Calculated properties

crystal; space group; system; method; remark; result
Li₂MgS₂Se₂Zr; P2/m; -; r²SCAN; -; electron effective mass 0.41 m_e
S₄Se₆Sn₄Zr; P3m1; selenium-site phosphorus (site 4 of 6), 1 out of 18; DFT-LDA; doubtful: it includes the strain energy of another functional's geometry; ΔE_sub 1.8 eV
TaMn4Rh; F-43m; V substituting for Mn, 1 in 16; GGA-PBEsol; doubtful: the average over energy may be far from the value at the Fermi level itself, and can even change the other way; density of electronic states g(E) within roughly 0.4 eV on either side of the Fermi level 1.207 states/eV per atom
Ga₂PdRu(110) surface; Fm-3m; thickness t = 4.3 Å; HSEsol; -; E_vac − EF 4.7 eV
Sn4S7O; R3m; -; GGA-PBEsol; -; "Voigt–Reuss–Hill shear modulus 29.95 GPa; Hill-averaged Young's modulus 74.06 GPa; ω_max(Γ) of the simulation cell 400.9 cm⁻¹; energy of mixing ΔE_mix (reference states: SnS₂ and SnO₂, both in space group Fd-3m) 20.25 meV per atom; Voigt-Reuss-Hill Poisson ratio ν_VRH 0.236; polycrystalline longitudinal sound velocity 4.390 km/s"
BPdPt₂; Cmcm; -; GGA-PBEsol; -; lowest zone-center optical phonon frequency (negative if imaginary) 55.87 cm⁻¹
Cs₂GeI₄(100) surface; I4/mmm; thickness t = 5.8 Å; HSE; -; ionisation energy 5.2 eV
FeV₂W; Fm-3m; -; r²SCAN; -; "density of electronic states g(E) within roughly 0.2 eV on either side of the Fermi level 0.392 states/eV per atom; average electron speed at the Fermi level 2.880 10⁵ m/s"
CdS₂Zn(110) surface; Pmc2₁; thickness t = 6.8 Å; N12; -; electron affinity 3.7 eV
SSeSi; P2₁/c; -; N12; doubtful: it includes the strain energy of another functional's geometry; E_form -0.6 eV atom⁻¹
GaHgITe; P3m1; -; rVV10; -; "Voigt–Reuss–Hill shear modulus 12.24 GPa; Hill-averaged Young's modulus 31.44 GPa; single-crystal elastic constant C11 48.79 GPa; single-crystal elastic constant C12 13.86 GPa; single-crystal elastic constant C13 15.49 GPa; single-crystal elastic constant C33 34.39 GPa"
CdSe₈Zn₃; R-3; -; MACE-MPA-0 (machine-learned potential); -; "Voigt–Reuss–Hill shear modulus 21.25 GPa; Hill-averaged Young's modulus 56.46 GPa; ω_max(Γ) of the simulation cell 252.7 cm⁻¹; energy of mixing ΔE_mix (reference states: CdSe₂ and ZnSe₂, both in space group Pa-3) 4.945 meV per atom; Voigt-Reuss-Hill Poisson ratio ν_VRH 0.328; polycrystalline longitudinal sound velocity 3.821 km/s"
Y3AuAl3Ge2; P-62m; (10-10) surface, 6.0 Å film; r²SCAN; -; density of electronic states g(E) within roughly 0.2 eV on either side of the Fermi level 0.210 states/eV per atom
B₂Co₃Zr; R-3m; zirconium-site tungsten (site 1 of 2), 1 out of 6; PET-OMat-S (machine-learned potential); -; ΔE_sub 1.5 eV
Ni₃V₂(001) surface; Cmcm; thickness t = 8.2 Å; r2SCAN+rVV10; -; "density of electronic states g(E) within roughly 0.2 eV on either side of the Fermi level 0.947 states/eV per atom; spin polarisation of the electronic states near the Fermi level 28.22 %; largest on-site spin moment 1.494 Bohr magnetons"
Sr2CaI6; C2/m; sheet, 2 layers; revTPSS; -; electron affinity 2.7 eV
NiZrGeAs; P4/nmm; Pt substituting for Ni, 1 in 8; r²SCAN; -; "density of electronic states g(E) within roughly 0.4 eV on either side of the Fermi level 0.483 states/eV per atom; spin polarisation of the electronic states near the Fermi level -31.03 %; largest on-site spin moment 0.480 Bohr magnetons"
CuGe₂Sc₂(010) surface; C2/m; thickness t = 4.0 Å; rev-vdW-DF2; -; E_vac − EF 3.9 eV
C₄Fe₃LuMnSc; C2; -; HSE; -; "density of electronic states g(E) within roughly 0.4 eV on either side of the Fermi level 0.345 states/eV per atom; energy of mixing ΔE_mix (reference states: LuScMn₄C₄ and LuScFe₄C₄, both in space group F222) -15.41 meV per atom"
Cl₃InK; R-3; indium-site mercury (site 2 of 2), 1 out of 8; HSE; -; "calculated largest spacing between adjacent energy levels near the Fermi level 2.155 eV; calculated occupied-unoccupied gap 0.000 eV"
GaNi₂Y₂(100) surface; Immm; thickness t = 4.1 Å; vdW-DF-cx; -; E_vac − EF 2.8 eV
Ge₁₁Si; Pm; neutral germanium monovacancy (site 3 of 11), 48-atom simulation cell, Si-rich chemical potentials; DFT-LDA; doubtful: it includes the strain energy of another functional's geometry; formation enthalpy 2.8 eV
RhCo; -; (110) film, about 9 Å thick ({100} on the underlying cubic axes), with Nb for the outermost Co; r²SCAN; -; calculated electronic band gap 0.0 eV
IrNb₃Pt₂(101) surface; P4/mmm; thickness t = 8.2 Å; HSE; -; density of electronic states g(E) within roughly 0.2 eV on either side of the Fermi level 0.699 states/eV per atom
BaGa₆Pd; P4/mmm; -; HSE; -; density of electronic states g(E) within roughly 0.4 eV on either side of the Fermi level 0.258 states/eV per atom
Ca₂Rh₂Sb(100) surface; C2/c; thickness t = 14.4 Å; r2SCAN+SOC; -; density of electronic states g(E) within roughly 0.2 eV on either side of the Fermi level 0.377 states/eV per atom
Tl3ClBr2; Immm; (100) surface, 11.5 Å film; DFT-LDA; -; electron affinity 3.7 eV
AuCsSSe₂(001) surface; C2/c; thickness t = 10.6 Å; GGA-PBEsol; -; electron affinity 3.4 eV
K2CuP; Cmcm; neutral Cu interstitial, 32-atom cell, from the pure elements; SevenNet-l3i5 (machine-learned potential); -; formation enthalpy 1.5 eV
CHf₆N₅(010) surface; Cmmm; thickness t = 6.8 Å; r2SCAN+rVV10+SOC; doubtful: it includes the strain energy of another functional's geometry; specific surface energy 1.8 J m-2
Br₅Li₃Tl₂; C2/m; -; GGA-PBEsol; -; volume per atom 27 Å³/atom
Ba2CoNiGa4; P-1; -; HISS; -; calculated electronic band gap 0.0 eV